## Sn2Cd6Se5Te3 (Pm)
rVV10 results
formation enthalpy: -0.40 eV/atom

## Ti4Ir7Co (C2/m)
BLYP results
remark: doubtful: it includes the strain energy of another functional's geometry
formation enthalpy: -0.38 eV/atom

## alpha-ZrSi (Pnma)
DFT (PBE) results
remark: doubtful: it includes the strain energy of another functional's geometry
formation enthalpy: -0.95 eV/atom
measured: formation enthalpy -37 kcal/mol, or -0.802 eV/atom (FeB type, 298 K)

## LaCu₂Si₂ (I4/mmm)
revPBE results
remark: doubtful: it includes the strain energy of another functional's geometry
formation enthalpy: -0.57 eV/atom

## Hg₄Te₃Se (P-43m)
DFT (PBE) results
formation enthalpy: -0.17 eV/atom

## defect chalcopyrite cadmium gallium selenide (I-4)
WC results
formation enthalpy: -0.59 eV/atom

## SiAl7 (P4/mmm)
r2SCAN meta-GGA results
formation enthalpy: 0.07 eV/atom

## ScBiO₂Te (I4mm)
MACE-MPA-0+D3(BJ) (machine-learned potential) results
formation enthalpy: -1.99 eV/atom